First-principles data

BaLaIr4Sn4(001) surface in P4mm, tetragonal by GGA-PBE => surface energy 0.84 J/m2
Li5TiN3 in C2/m, monoclinic by r²SCAN => density 2.41 g/cm³, cohesive energy 3.95 eV/atom [expt.: Li5TiN3 (cubic, Ia-3): density 2.3 g/cm³]
YNpO4 in R-3m, rhombohedral by r2SCAN, by a search for non-collinear orders => net moment with spins free to turn 0.00 μB per formula unit
Y2Hf4Mo9Re3 in P-3m1, trigonal by GGA-PBE => magnetic moment 0.00 μB/atom
Y3Ta2Si3 in P63/mcm by r²SCAN => volume 20.1 Å³/atom
CuAl2Te3Cl(010) surface in Cm, monoclinic by r2SCAN+rVV10 => semilocal ionisation energy 5.04 eV, semilocal electron affinity 3.54 eV
BeCo2O4 in Fd-3m by r²SCAN => formation energy -1.79 eV/atom
VCr3B4 in Cm, monoclinic by r²SCAN => density 6.16 g/cm³, energy above competing phases 4 meV/atom, cohesive energy 5.53 eV/atom, states at Fermi level 0.52 per eV per atom